Calculated properties

Compound & Symmetry & Theory & Result \\
\hline
Sn$_{2}$La$_{2}$Sr & No. 127 & r²SCAN & intraband plasma frequency 1.76 eV; root mean square (RMS) electron velocity on the Fermi surface 3.06 ×10⁵ m/s; λ × ρ$_{0}$ 49.5 ×10⁻¹⁶ Ω m²; plasma frequency along the direction where it is lowest 1.63 eV; largest principal value of ω$_{p}$ 1.82 eV; figure of merit ρλ along the optimal transport axis 47.7 ×10⁻¹⁶ Ω m² \\
Rh$_{8}$Eu$_{3}$B$_{6}$ & No. 69 & r²SCAN & average volume of europium atoms by Bader partitioning 17.3 Å^3; average volume of rhodium atoms by Bader partitioning 16.4 Å^3; average volume of boron atoms by Bader partitioning 8.4 Å^3 \\
SrCuAuSi2 & I-4m2 & r²SCAN & incompressibility 95 GPa \\
Y3CoO6 & Cmc21 & r²SCAN+U & shortest Co–O distance 1.82 angstrom; shortest Y–O distance 2.19 angstrom \\
Mg2Ag3Zn2 & C2/m & r²SCAN & worst-axis ρ$_{0λ}$ 11.0 ×10⁻¹⁶ Ω m² \\
Rb2KCdF5 & Immm & r²SCAN & E above hull 55 meV per atom; cohesive energy E$_{c}$ 3.61 eV/atom; mass density 3.87 g/cm³ \\
ReNa$_{2}$K$_{3}$O$_{6}$ & No. 12 & r²SCAN shifted to the HSE06 gap & long-wavelength refractive index 1.96; high-frequency dielectric constant ε$_{∞}$ 3.84; real refractive index (589 nm) 2.04; optical anisotropy Δn in the long-wavelength limit 0.012; Δn at 589 nm 0.014; V-number 15 \\
AgLa$_{2}$KS$_{4}$ & No. 63 & r²SCAN+rVV10 & 3p orbital population per K atom (occupied states) 6.0; occupied K 3p band center relative to the valence band maximum -13.02 eV; 4d orbital population per Ag atom (occupied states) 9.8; occupied Ag 4d band center relative to the valence band maximum -3.46 eV; 5d orbital population per La atom (occupied states) 1.8; 4f orbital population per La atom (occupied states) 0.2 \\
Sn$_{2}$MgLa$_{6}$S$_{14}$ & No. 143 & r²SCAN & second-order elastic constant C$_{15}$ 1.4 GPa \\
In$_{3}$Se$_{4}$ & No. 12 & r²SCAN+rVV10 & interband imaginary permittivity ε″ at 0.5 eV 8.6; interband imaginary permittivity ε″ at 0.75 eV 4.7; interband imaginary permittivity ε″ at 1 eV 2.6; interband imaginary permittivity ε″ at 1.25 eV 2.6; interband imaginary permittivity ε″ at 1.5 eV 4.3; interband imaginary permittivity ε″ at 2 eV 4.8 \\
In$_{2}$SiS$_{3}$ & No. 2 & r²SCAN+rVV10 & second-order elastic constant C$_{44}$ 9.9 GPa; second-order elastic constant C$_{55}$ 10.4 GPa; second-order elastic constant C$_{66}$ 9.4 GPa; second-order elastic constant C$_{14}$ -0.6 GPa; second-order elastic constant C$_{15}$ -5.1 GPa; second-order elastic constant C$_{16}$ 1.1 GPa \\
La$_{10}$Si$_{3}$Sb$_{3}$ & No. 189 & r²SCAN & intraband plasma frequency 2.15 eV; root mean square (RMS) electron velocity on the Fermi surface 2.80 ×10⁵ m/s; λ × ρ$_{0}$ 34.9 ×10⁻¹⁶ Ω m²; plasma frequency along the direction where it is lowest 1.92 eV; largest principal value of ω$_{p}$ 2.56 eV; figure of merit ρλ along the optimal transport axis 27.7 ×10⁻¹⁶ Ω m² \\